[LDA] SnSiO4 (space group Cmmm, No. 65), -1% biaxial strain in the (001) plane: elastic strain energy = 2.738 meV per atom, average in-plane stress (tensile positive) = -4.644 GPa
[PBEsol] columbite TiO2, -1.5% uniaxial strain along [001]: elastic strain energy = 1.909 meV per atom, σ (uniaxial, tension positive) = -3.928 GPa
[PET-MAD-S 1.6 (machine-learned potential)] Pb2SSe (space group C2/m), +2% biaxial strain in the (001) plane: elastic strain energy = 6.166 meV per atom, average in-plane stress (tensile positive) = 1.728 GPa
[PBE] CoGa3 (space group P4_2/mnm, No. 136), -1% uniaxial strain along [001]: elastic strain energy = 0.461 meV per atom, σ (uniaxial, tension positive) = -1.049 GPa
[revTPSS] TiSiGe (space group C2/m), -1.2% biaxial strain in the (001) plane (remark: doubtful: the result may have an error that comes from the set-up or the analysis): elastic strain energy = 8.280 meV per atom, average in-plane stress (tensile positive) = -3.303 GPa
[GFN1-xTB (tight binding)] Ge3Si7 (space group Cm, No. 8), -0.8% uniaxial strain along [010]: elastic strain energy = 0.541 meV per atom, σ (uniaxial, tension positive) = -0.954 GPa
[PET-OMat-S (machine-learned potential)] In6AlAs4Sb3 (space group R3m, No. 160), +2% biaxial strain in the (0001) plane, other dimensions held: elastic strain energy = 7.918 meV per atom, average in-plane stress (tensile positive) = 1.941 GPa
[MACE-MPA-0 (machine-learned potential)] Mn2Te3 (space group R-3c, No. 167), -0.8% biaxial strain in the (0001) plane: elastic strain energy = 0.568 meV per atom, average in-plane stress (tensile positive) = -0.448 GPa